DFT results

formula  space group  system  theory  remark  isotropic ¹⁷⁷Hf hyperfine coupling a [MHz]  axial ¹⁷⁷Hf hyperfine coupling b (A∥ = a + 2b) [MHz]
hafnium oxide  Pca21  Si–Al complex (Si_Hf–Al_Hf), charge 0, spin 1/2, about C1 symmetry, nucleus: Hf with 7 O at 2.04 to 2.25 Å, 2.25 Å from the atom with the most spin  r²SCAN on HSE06 geometries  a lower, rearranged state exists; the electron may be partly the host's own; the isotropic part lacks core polarization  -13.3  -0.48